DFT results

According to r2SCAN+rVV10, the reaction Si-H + HBr → Si-Br + H2 of one molecule with one Si-H bond in non-crystalline SiCN hydrogenated to 39 at.% H (cell formula Si36N22C28H54) (at a representative 1.5 Å Si–H bond, with the attacked Si coordinated by 1 H, 1 N and 2 C, and the leaving H by 1 Si) (remark: this method missed its lab check on reaction energies; the glass is a bond-switching model) has a free energy of reaction (each gas at 1 bar, with the by-product removed to the gas, 25 °C) of -0.98 eV, a free energy of reaction (each gas at 1 bar, with the by-product removed to the gas, 400 °C) of -0.89 eV and a free energy of reaction (each gas at 1 bar, with the by-product removed to the gas, 900 °C) of -0.80 eV.